{"formula": "short-circuited TiN(111)/ZrO2(001)/TiN(111) capacitor with a polar Pca2_1 film and N-terminated electrodes", "case": "8 cation planes thick, rock-salt TiN strained to fit the film, abrupt single-domain model, polarization counted from cubic fluorite, at the interface that the polarization points toward", "xc": "r2SCAN+rVV10", "remark": "not checked against measurements; an electrode reconstructed; the film reconstructed here", "number of contacts from film O to electrode Ti, normalized by interface area [per nm²]": 1.3, "min. contact length (film O to electrode Ti) [angstrom]": 2.03, "⟨d⟩ of O(film)–Ti(electrode) contacts [angstrom]": 2.03, "number of contacts from film Zr to electrode N, normalized by interface area [per nm²]": 13.8, "min. contact length (film Zr to electrode N) [angstrom]": 2.27, "⟨d⟩ of Zr(film)–N(electrode) contacts [angstrom]": 2.57}
{"formula": "short-circuited TiN(111)/Hf0.5Zr0.5O2(001)/TiN(111) capacitor with a polar Pca2_1 film and Ti-terminated electrodes", "case": "8 cation planes thick, ordered alloy, rock-salt TiN strained to fit the film, single domain, polarization counted from cubic fluorite, with Ga in place of all the outermost cations and 1/2 O removed for each outermost cation at its top interface, polarized away from the top interface, at the interface that the polarization points away from", "xc": "r2SCAN+rVV10", "remark": "not checked against measurements; an interface reacted; the film became distorted at an interface; the film reconstructed here", "number of contacts from film O to electrode Ti, normalized by interface area [per nm²]": 18.9, "min. contact length (film O to electrode Ti) [angstrom]": 1.95, "⟨d⟩ of O(film)–Ti(electrode) contacts [angstrom]": 2.05, "number of contacts from film Ga to electrode Ti, normalized by interface area [per nm²]": 22.7, "min. contact length (film Ga to electrode Ti) [angstrom]": 2.78, "⟨d⟩ of Ga(film)–Ti(electrode) contacts [angstrom]": 2.96}
{"formula": "a shorted capacitor of polar (Pca21) HfO2 (001) between Ti-ended TiN(111) electrodes", "case": "8 cation planes thick, rock-salt TiN strained to fit the film, abrupt single-domain model, polarization counted from cubic fluorite, with 1/2 O added for each outermost cation at its top interface, polarized toward the top interface, at the interface that the polarization points toward", "xc": "r2SCAN+rVV10", "remark": "not checked against measurements; the film reconstructed here", "number of contacts from film O to electrode Ti, normalized by interface area [per nm²]": 34.4, "min. contact length (film O to electrode Ti) [angstrom]": 2.06, "⟨d⟩ of O(film)–Ti(electrode) contacts [angstrom]": 2.19, "number of contacts from film Hf to electrode Ti, normalized by interface area [per nm²]": 25.5, "min. contact length (film Hf to electrode Ti) [angstrom]": 2.86, "⟨d⟩ of Hf(film)–Ti(electrode) contacts [angstrom]": 3.37}